| Formula | Space group | Case | Functional | Remark | Result |
|---|---|---|---|---|---|
| SnTeHBr | R3m | - | rVV10 | without LO-TO splitting | highest Γ-point phonon frequency 722 cm^-1 |
| Au₂Cu₃In | P6̄2m | - | DFT (r2SCAN) | - | ρ_0λ along c 8.195 10⁻¹⁶ Ω m² |
| YKSTe | R3m | - | DFT (r2SCAN) | - | density 3.870 g/cm3; mean nearest-neighbour distance 3.012 Å; unit-cell edge length a 4.216 Å; c 24.05 Å; average of the 7 shortest interatomic distances from the K site 3.450 Å |
| ordered CdGeAs₀.₅P₁.₅ | C2 | - | DFT (r2SCAN) | - | lowest ω_opt(Γ) (< 0 if imaginary) 58.88 cm^-1 |
| NaLiZrSe₃ | C2/m | -0.8% biaxial strain parallel to (001) | PET-MAD-S 1.6 (machine-learned potential) | without LO-TO splitting | highest Γ-point phonon frequency 287 cm^-1 |
| TiAs | P6̄m2 | - | LAK | - | atomic volume 18.1 Å^3/atom |
| Zr₃NbN₄ | I4/mmm | - | HISS | - | theoretical band-gap energy 0.00 eV |
| TaW3 | Immm | +2% biaxial strain in the (001) plane, other dimensions held | EAM (force field) | - | lowest ω_opt(Γ) (< 0 if imaginary) 115.3 cm^-1 |
| ordered Al₀.₂₅In₀.₇₅P₀.₇₅Sb₀.₂₅ | Pm | ε_[100] = -1.2%, uniaxial | DFT (r2SCAN) | without LO-TO splitting | highest Γ-point phonon frequency 419 cm^-1 |
| CoPt7Ge2 | Cm | - | hybrid DFT (HSE06) | - | total magnetic moment per atom 0.28 μB per atom |
| Co5NiPt3 | P31m | - | DFT (r2SCAN) | - | total magnetic moment per atom 1.22 μB per atom |
| La₂BiO₂ | I4/mmm | -0.8% biaxial strain parallel to (001) | DFT (PBEsol) | - | average DOS within approximately ±0.2 eV of the Fermi level 0.153 states/eV per atom; strain energy per atom 1.237 meV/atom; half-trace of the in-plane stress tensor (compression negative) -1.116 GPa |
| YSeO₃F | P2₁/m | ε_[100] = -0.75%, uniaxial | DFT (r2SCAN) | - | lowest ω_opt(Γ) (< 0 if imaginary) 49.38 cm^-1; average high-frequency dielectric constant 2.817; static refractive index n(0) averaged over directions 1.679 |
| Sb₄AlNAs₄ | I4̄ | - | TASK | doubtful: the gap is so narrow that the bands may be crossed or inverted | theoretical band-gap energy 0.11 eV |
| Pb₂MgSnSe₄ | P2/m | - | CHGNet 0.3.0 (machine-learned potential) | - | atomic volume 27.1 Å^3/atom |
| MgCd₅Se₆ | R3 | - | hybrid DFT (HSE06) | - | theoretical direct gap E_g,dir 1.877 eV |